crystal & symmetry & system & method & remark & calculated band gap [eV] \\
\hline
Mn4Pd3Ni & Fmmm & - & r2SCAN & - & 0.00 \\
trigonal Mg$_2$ScPd$_2$ (10-10) surface & #164 & 11.7 Å film & rev-vdW-DF2 & - & 0.00 \\
monoclinic AuTlBr$_4$ & #12 & - & HSE06 & - & 1.50 \\
rhombohedral La$_2$ZnVO$_6$ (11-20) surface & #148 & 5.6 Å film & PBEsol & - & 0.32 \\
triclinic Pd$_3$Sn$_4$ & #2 & - & HSE06 & - & 0.00 \\
Hf3Ir2RhAl3 & P-62m & - & HSE06 & - & 0.00 \\
monoclinic ordered SnS$_{0.5}$Se$_{1.5}$ & #8 & - & rVV10 & - & 0.34 \\
trigonal ordered In$_{0.75}$Al$_{0.25}$Sb & #156 & - & HSE06 & - & 0.67 \\
orthorhombic Rh$_6$NiAl$_5$ (010) surface & #65 & 18.8 Å film & HSE06 & - & 0.00 \\
SrMgPd4Sn2 & R-3m & (11-20) surface, 6.8 Å film & r2SCAN & - & 0.00 \\
orthorhombic SrYAgSSe$_2$ & #63 & - & HSE03 & - & 2.14 \\
cubic HfIrSn (110) surface & #216 & 11.1 Å film & HSE06 & - & 0.00 \\
ZrRuNiIn & F-43m & - & HSE06 & - & 0.00 \\
Ti$_3$Pd$_3$Ge$_2$Si & - & film, in (10-10) orientation,, about 11 Å thick (on the ordered crystal's own axes) & r2SCAN & - & 0.00 \\
UOS & P4/nmm & (100) surface, 3.7 Å film & r2SCAN+SOC & doubtful & 0.00 \\
beta-Ag$_2$CdI$_4$ (101) surface & #121 & 5.7 Å film & HSE06 & - & 3.63 \\